| Formula | Symmetry | System | Functional | Remark | top zone-centre optical mode [cm^-1] |
|---|---|---|---|---|---|
| Y2AgCu3 | P4mm | - | PET-OMat-S (machine-learned potential) | without LO-TO splitting | 193 |
| MgSc2Pt2 | Immm | - | DFT-PBEsol | without LO-TO splitting | 360 |
| Ga3AlSb4 | P-43m | at 2 GPa | DFT (r2SCAN) | without LO-TO splitting | 331 |
| RbC | Immm | - | DFT-PBEsol | without LO-TO splitting | 1833 |
| MgAg2SnS4 | P-42m | - | PET-OMat-S (machine-learned potential) | without LO-TO splitting | 324 |
| MgCoGa | I4mm | on the lattice of MgRuGa | DFT-PBEsol | without LO-TO splitting | 302 |
| Hf2MoPt | Fm-3m | - | SevenNet-l3i5 (machine-learned potential) | without LO-TO splitting | 145 |
| ordered Sr0.75Ca0.25Se2 | P2 | +2.4% uniaxial strain along [001] | DFT-PBEsol | without LO-TO splitting | 231 |